Computed values

## Mg4TeSe2S [P-4m2]
r²SCANh, of the electrons alone, at long wavelengths results
birefringence Δn: 0.001
index of refraction: 2.069

## chalcopyrite AlCuSe2
B3LYP, of the electrons alone, at long wavelengths results
birefringence Δn: 0.012
index of refraction: 2.485
observed: refractive index 2.6 (chalcopyrite)